First-principles data

When a perovskite SrZrO$_3$ supercell of 8 formula units with 1 O replaced by N and another 1 by F (lowest arrangement found, stress-free, space group P1, pseudocubic axes a ≤ b ≤ c, single domain at 0 K and fixed strain) is calculated with r²SCAN+rVV10 with PBEsol's Born charges and ε∞ (remark: this method missed its lab check; the cell is polar, so this may be a frozen ferroelectric's response), the smallest principal static dielectric constant ε$_s$,min is 30.1, the intermediate principal value of the static permittivity tensor is 32.9 and the static dielectric constant κ along the highest-permittivity principal axis is 34.3. When Zn/Sb co-substituted rutile TiO$_2$ (2 Zn and 4 Sb per 12 f.u., each replacing one Ti) (lowest arrangement found, stress-free, space group Cmmm, the ideal rutile cell's axes a ≤ b, single domain at 0 K and fixed strain) is calculated with r²SCAN+rVV10 with PBEsol's Born charges and ε∞ (remark: this method missed its lab check; undoped rutile TiO2 comes out much too soft), the smallest principal static dielectric constant ε$_s$,min is 18.9, the intermediate principal value of the static permittivity tensor is 26.2 and the static dielectric constant κ along the highest-permittivity principal axis is 38.7. We ran r²SCAN+rVV10 with PBEsol's Born charges and ε∞ on a perovskite SrZrO$_3$ supercell of 8 formula units with 1 Zr replaced by Al and another 1 by Nb (lowest arrangement found, stress-free, space group P-1, pseudocubic axes a ≤ b ≤ c, single domain at 0 K and fixed strain) (remark: this method missed its lab check) and found that its smallest principal static dielectric constant ε$_s$,min is 34.1, its intermediate principal value of the static permittivity tensor is 37.1 and its static dielectric constant κ along the highest-permittivity principal axis is 71.0. We ran GGA-PBEsol on perovskite-type SrZrO$_3$ with 2 Y on the Zr sublattice and 1 vacancy on the O sublattice per 8 formula units (lowest arrangement found, stress-free, space group Pm, pseudocubic axes a ≤ b ≤ c, single domain at 0 K and fixed strain) (remark: the same calculation in r2SCAN+rVV10 missed its lab check; the cell is polar, so this may be a frozen ferroelectric's response) and found that its smallest principal static dielectric constant ε$_s$,min is 28.7, its intermediate principal value of the static permittivity tensor is 31.8 and its static dielectric constant κ along the highest-permittivity principal axis is 44.8. When RP Sr$_4$Zr$_3$O$_{10}$ ((001) film at -2% biaxial strain, space group P21/c, the ideal Ruddlesden-Popper cell's axes a ≤ b, single domain at 0 K and fixed strain) is calculated with DFT-LDA (remark: not checked against measurements; the Ruddlesden-Popper cell can't hold tilts that may lower it), the smallest principal static dielectric constant ε$_s$,min is 22.9, the intermediate principal value of the static permittivity tensor is 30.1 and the static dielectric constant κ along the highest-permittivity principal axis is 31.3. We ran GGA-PBEsol on a perovskite BaTiO$_3$ supercell of 8 formula units with 1 Ti replaced by In and another 1 by Ta (lowest arrangement found, stress-free, space group Cm, pseudocubic axes a ≤ b ≤ c, single domain at 0 K and fixed strain) (remark: the same calculation in r2SCAN+rVV10 missed its lab check; the cell is polar, so this may be a frozen ferroelectric's response) and found that its smallest principal static dielectric constant ε$_s$,min is 27.4, its intermediate principal value of the static permittivity tensor is 62.1 and its static dielectric constant κ along the highest-permittivity principal axis is 71.0. When perovskite-phase GdScO$_3$ ((111) film at 0% biaxial strain, space group Pnma, pseudocubic axes a ≤ b ≤ c, single domain at 0 K and fixed strain) is calculated with DFT-LDA (remark: not checked against measurements; functionals give different space groups), the smallest principal static dielectric constant ε$_s$,min is 22.4, the intermediate principal value of the static permittivity tensor is 28.4 and the static dielectric constant κ along the highest-permittivity principal axis is 29.6. We ran DFT-LDA on Ruddlesden-Popper Ca5Ti4O13 (stress-free, space group Cmc21, the ideal Ruddlesden-Popper cell's axes a ≤ b, single domain at 0 K and fixed strain) (remark: the same calculation in r2SCAN+rVV10 missed its lab check; functionals disagree over twofold along one direction; the cell is polar, so this may be a frozen ferroelectric's response) and found that its smallest principal static dielectric constant ε$_s$,min is 38.1, its intermediate principal value of the static permittivity tensor is 117 and its static dielectric constant κ along the highest-permittivity principal axis is 143. We ran DFT-LDA on (Lu, F) co-doped rutile TiO$_2$ with 1 Lu replacing Ti and 1 F replacing O in 16 formula units (lowest arrangement found, stress-free, space group Cm, the ideal rutile cell's axes a ≤ b, single domain at 0 K and fixed strain) (remark: the same calculation in r2SCAN+rVV10 missed its lab check; the rutile cell can't hold a distortion that may lower it; functionals disagree over twofold along one direction; the cell is polar, so this may be a frozen ferroelectric's response; undoped rutile TiO2 comes out much too soft) and found that its smallest principal static dielectric constant ε$_s$,min is 247, its intermediate principal value of the static permittivity tensor is 398 and its static dielectric constant κ along the highest-permittivity principal axis is 580. We ran GGA-PBEsol on perovskite BaTiO3 with 1 La for Ba and 1 Sc for Ti in 8 formula units (one quasi-random cell, stress-free, space group R3m, pseudocubic axes a ≤ b ≤ c, single domain at 0 K and fixed strain) (remark: the same calculation in r2SCAN+rVV10 missed its lab check; the cell is polar, so this may be a frozen ferroelectric's response) and found that its smallest principal static dielectric constant ε$_s$,min is 38.0, its intermediate principal value of the static permittivity tensor is 69.5 and its static dielectric constant κ along the highest-permittivity principal axis is 69.5. When (Y_Mg)_2(V_Mg)_1 in rock-salt MgO, 16-f.u. cell (lowest arrangement found, stress-free, space group C2, pseudocubic axes a ≤ b ≤ c, single domain at 0 K and fixed strain) is calculated with r²SCAN+rVV10 with PBEsol's Born charges and ε∞ (remark: this method missed its lab check; r2SCAN+rVV10 misses the rise in permittivity seen in real (Be,Mg)O films), the smallest principal static dielectric constant ε$_s$,min is 11.6, the intermediate principal value of the static permittivity tensor is 13.1 and the static dielectric constant κ along the highest-permittivity principal axis is 14.7. When a periodic (101) heterostructure of rutile-structured TiO$_2$ and ZrO$_2$ (3 and 1 cation planes in turn, stress-free, space group P21/c, the ideal rutile cell's axes, single domain at 0 K and fixed strain) is calculated with GGA-PBEsol (remark: the same calculation in r2SCAN+rVV10 missed its lab check; the rutile cell can't hold a distortion that may lower it; a very soft mode makes the permittivity uncertain normal to the layers; undoped rutile TiO2 comes out much too soft), the smallest principal static dielectric constant ε$_s$,min is 139, the intermediate principal value of the static permittivity tensor is 570 and the static dielectric constant κ along the highest-permittivity principal axis is 1430. When perovskite-phase LaLuO$_3$ ((110) film at 0% biaxial strain, space group P-1, pseudocubic axes a ≤ b, single domain at 0 K and fixed strain) is calculated with DFT-LDA (remark: not checked against measurements), the smallest principal static dielectric constant ε$_s$,min is 25.6, the intermediate principal value of the static permittivity tensor is 28.7 and the static dielectric constant κ along the highest-permittivity principal axis is 35.2. When rutile TiO2 with 2 Y for Ti and 1 W for Ti in 16 formula units (lowest arrangement found, stress-free, space group P1, the ideal rutile cell's axes a ≤ b, single domain at 0 K and fixed strain) is calculated with DFT-LDA (remark: the same calculation in r2SCAN+rVV10 missed its lab check; the rutile cell can't hold a distortion that may lower it; the cell is polar, so this may be a frozen ferroelectric's response; undoped rutile TiO2 comes out much too soft), the smallest principal static dielectric constant ε$_s$,min is 100, the intermediate principal value of the static permittivity tensor is 146 and the static dielectric constant κ along the highest-permittivity principal axis is 217. When a rutile TiO$_2$ supercell (16 formula units) containing 1 interstitial Li plus 1 Ga substituting for Ti (lowest arrangement found, stress-free, space group Cm, the ideal rutile cell's axes a ≤ b, single domain at 0 K and fixed strain) is calculated with DFT-LDA (remark: the same calculation in r2SCAN+rVV10 missed its lab check; the rutile cell can't hold a distortion that may lower it; undoped rutile TiO2 comes out much too soft), the smallest principal static dielectric constant ε$_s$,min is 79.6, the intermediate principal value of the static permittivity tensor is 95.9 and the static dielectric constant κ along the highest-permittivity principal axis is 137. When Ruddlesden-Popper Sr$_4$Ti$_3$O$_{10}$ in which La occupies 1 of the Sr sites and Sc occupies 1 of the Ti sites in each 2-formula-unit cell (lowest arrangement found, stress-free, space group P1, the ideal Ruddlesden-Popper cell's axes a ≤ b, single domain at 0 K and fixed strain) is calculated with GGA-PBEsol (remark: the same calculation in r2SCAN+rVV10 missed its lab check; the Ruddlesden-Popper cell can't hold tilts that may lower it; the cell is polar, so this may be a frozen ferroelectric's response), the smallest principal static dielectric constant ε$_s$,min is 31.8, the intermediate principal value of the static permittivity tensor is 96.4 and the static dielectric constant κ along the highest-permittivity principal axis is 125.